Within LDA, LaRuCoAs2 [I-4m2] (on the lattice of SrRuCoAs2) is found to have an electronic DOS in a window of about ±0.2 eV centered on the Fermi energy of 0.533 states/eV per atom. Within r²SCAN, BeKBr₃ [Cmc2₁] is found to have a ΔH_f of -1.61 eV/atom. Within HSE06, Sr₅Se₄Te [Immm] (+1.2% strain applied along the [001] axis) is found to have a calculated band-gap energy of 2.75 eV. Within GGA-PBEsol, HgZn₂CdSeTe₃ [Cm] (+2% isotropic strain within the (001) plane) is found to have an E_strain of 3.628 meV/atom and a mean biaxial stress (tension positive) of 0.969 GPa. Zr2Ni2Sn [Cmmm] was studied in PBEsol+DMFT, where its largest long-lived d-shell local moment in the paramagnetic state equals 0.046 Bohr magnetons, its maximum short-time (τ = 0) d-shell moment equals 1.036 Bohr magnetons and its mass enhancement factor equals 1.089. Within r²SCAN, Al₂InN₃ [Cc] is found to have a lowest q = 0 optical phonon frequency ν_opt (minus sign if imaginary) of 121.4 cm^-1, a mean electronic dielectric constant ε_∞ of 5.114 and a directionally averaged long-wavelength refractive index of 2.261. Cd₄Mg₂S₃Se₃ [Cm] was studied in HSE06, where its average Cd-site bond length (6 nearest neighbors) equals 2.779 Å. In₃Au [Pmm2] was studied in HSE06, where its calculated band-gap energy equals 0.00 eV. Within TASK, GaTaO4 [Cmmm] is found to have an electron effective mass m* of 0.72 m0. VB₂ (vanadium diboride) [R3̄m] was studied in GGA-PBEsol, where its electronic DOS in a window of about ±0.2 eV centered on the Fermi energy equals 0.189 states/eV per atom. Within GGA-PBEsol, ZnAu [Pmma] is found to have an electronic DOS in a window of about ±0.4 eV centered on the Fermi energy of 0.232 states/eV per atom, a direction-averaged Drude plasma frequency of 9.405 eV and a direction-averaged resistivity scaling figure of merit (ρ_0λ) of 8.195 10⁻¹⁶ Ω m². Within r²SCAN-L, SnCo₂Si₂ [P3̄m1] is found to have a calculated band-gap energy of 0.00 eV.